At the r²SCAN+rVV10 level, SrCa2CdO4 in Cmmm shows a calculated density of 5.02 g cm⁻³, a formation energy ΔEcp relative to the most competing phases of 33 meV/atom and a cohesion energy of 5.09 eV/atom.

According to r²SCAN+rVV10, inverse perovskite Ba3GeO in No. 62 has a calculated density of 5.45 g cm⁻³, a formation energy ΔEcp relative to the most competing phases of -33 meV/atom and a cohesion energy of 4.27 eV/atom.

At the DFT (r2SCAN) level, ThPt2Al2 in No. 129 shows a calculated density of 11.85 g cm⁻³, a formation energy ΔEcp relative to the most competing phases of -5 meV/atom, a cohesion energy of 6.08 eV/atom and a DOS(EF) of 0.61 per eV per atom.

According to DFT (r2SCAN), Ru15PtB24 in No. 156 has a calculated density of 8.67 g cm⁻³, a formation energy ΔEcp relative to the most competing phases of 32 meV/atom, a cohesion energy of 6.53 eV/atom and a DOS(EF) of 0.25 per eV per atom.

At the r²SCAN+rVV10 level, arsenopyrite-type FeAsTe shows a calculated density of 8.08 g cm⁻³, a formation energy ΔEcp relative to the most competing phases of -17 meV/atom and a cohesion energy of 3.64 eV/atom. As measured, it has a density of 7.98 g/cm³ (arsenopyrite type, 298 K, X-ray density).

According to DFT (r2SCAN), Tb2Zr2O7 in No. 227 has a calculated density of 7.00 g cm⁻³ and a formation energy ΔEcp relative to the most competing phases of 41 meV/atom.

At the r²SCAN+rVV10 level, InV3O9 in No. 15 shows a calculated density of 3.23 g cm⁻³, a formation energy ΔEcp relative to the most competing phases of 28 meV/atom and a cohesion energy of 5.70 eV/atom.

According to r²SCAN+rVV10, Ba3SiS5 in No. 62 has a calculated density of 4.12 g cm⁻³, a formation energy ΔEcp relative to the most competing phases of -18 meV/atom and a cohesion energy of 5.04 eV/atom. As measured, it has a density of 4.04 g/cm³ (X-ray diffraction).

According to DFT (r2SCAN), LiBiS2 in R-3m (no spin) has a calculated density of 5.40 g cm⁻³ and a cohesion energy of 3.29 eV/atom.

At the r²SCAN+rVV10 level, KPt4Ge2 in No. 136 shows a calculated density of 13.13 g cm⁻³, a formation energy ΔEcp relative to the most competing phases of 3 meV/atom, a cohesion energy of 5.22 eV/atom and a DOS(EF) of 0.30 per eV per atom.

At the DFT (r2SCAN) level, Ti2PdN in No. 194 shows a calculated density of 7.08 g cm⁻³, a formation energy ΔEcp relative to the most competing phases of 52 meV/atom, a cohesion energy of 5.80 eV/atom and a DOS(EF) of 0.78 per eV per atom.

According to r²SCAN+rVV10, Sc3B4 in R-3m has a calculated density of 3.49 g cm⁻³, a formation energy ΔEcp relative to the most competing phases of 15 meV/atom, a cohesion energy of 6.18 eV/atom and a DOS(EF) of 0.47 per eV per atom.